Computed values

With DFT (r2SCAN), we obtain for Al2ZnPd5 (Pbam, no. 55) an interband ε2 (3 eV) of 9.6 and an interband ε2 (5 eV) of 5.7.

With DFT (r2SCAN), we obtain for In8Cu4Y (I4/mmm, no. 139) an interband ε2 (3 eV) of 11 and an interband ε2 (5 eV) of 4.8.

With DFT (r2SCAN), we obtain for Ca2PtP2 (C2/m) an interband ε2 (0.5 eV) of 3.8, an interband ε2 (0.75 eV) of 5.3, an interband ε2 (1 eV) of 10, an interband ε2 (1.25 eV) of 9.1, an interband ε2 (1.5 eV) of 11 and an interband ε2 (2 eV) of 10.

Calculations on Al4ScLa (R-3m, no. 166) with DFT (r2SCAN) yield an interband ε2 (0.5 eV) of 65, an interband ε2 (0.75 eV) of 50, an interband ε2 (1 eV) of 45, an interband ε2 (1.25 eV) of 37, an interband ε2 (1.5 eV) of 37 and an interband ε2 (2 eV) of 29.

Calculations on Ga2Cu9Ge (P4/mmm, no. 123) with DFT (r2SCAN) yield an interband ε2 (3 eV) of 7.1 and an interband ε2 (5 eV) of 6.7.

Calculations on trinickel boride (P21/m, no. 11) with DFT (r2SCAN) yield an interband ε2 (0.5 eV) of 83, an interband ε2 (0.75 eV) of 54, an interband ε2 (1 eV) of 41, an interband ε2 (1.25 eV) of 33, an interband ε2 (1.5 eV) of 25 and an interband ε2 (2 eV) of 15.

With DFT (r2SCAN), we obtain for PtPd2Ir (P4mm, no. 99) an interband ε2 (0.5 eV) of 187, an interband ε2 (0.75 eV) of 114, an interband ε2 (1 eV) of 76, an interband ε2 (1.25 eV) of 49, an interband ε2 (1.5 eV) of 36 and an interband ε2 (2 eV) of 24.

Calculations on ZrY2 (I4/mmm, no. 139) with DFT (r2SCAN) yield an interband ε2 (3 eV) of 10 and an interband ε2 (5 eV) of 4.8.

With DFT (r2SCAN), we obtain for Ni5Sc2B4 (C2, no. 5) an interband ε2 (0.5 eV) of 82, an interband ε2 (0.75 eV) of 36, an interband ε2 (1 eV) of 32, an interband ε2 (1.25 eV) of 28, an interband ε2 (1.5 eV) of 23 and an interband ε2 (2 eV) of 20.

With r2SCAN+rVV10, we obtain for Mo2TeSe2S (P3m1, no. 156) an interband ε2 (0.5 eV) of 0.02, an interband ε2 (0.75 eV) of 0.07, an interband ε2 (1 eV) of 0.26, an interband ε2 (1.25 eV) of 3.1, an interband ε2 (1.5 eV) of 4.9 and an interband ε2 (2 eV) of 9.4.

With DFT (r2SCAN), we obtain for Al9Cu2Y (I41/amd, no. 141) an interband ε2 (0.5 eV) of 204, an interband ε2 (0.75 eV) of 126, an interband ε2 (1 eV) of 88, an interband ε2 (1.25 eV) of 65, an interband ε2 (1.5 eV) of 49 and an interband ε2 (2 eV) of 28.

Calculations on Zn4Rh (I4/m, no. 87) with DFT (r2SCAN) yield an interband ε2 (0.5 eV) of 32, an interband ε2 (0.75 eV) of 39, an interband ε2 (1 eV) of 22, an interband ε2 (1.25 eV) of 22, an interband ε2 (1.5 eV) of 24 and an interband ε2 (2 eV) of 20.